At the DFT (PBEsol) level, Al2BAs3 in P3m1, no. 156 shows a formation energy of -0.09 eV/atom.
According to DFT (PBEsol), Al2Co in I4/mmm, no. 139 has a formation energy of -0.44 eV/atom.